Q: What does vdW-DF2 give for Na$_{3}$TaS$_{2}$Se$_{2}$ (space group Fmm2, #42) (remark: without LO-TO splitting)?
A: The top zone-centre optical mode is 410 cm-1.

Task: estimate the HISS+SOC result for NaBiHf2O6 (space group Imm2) (remark: without LO-TO splitting).
Answer: top zone-centre optical mode 828 cm-1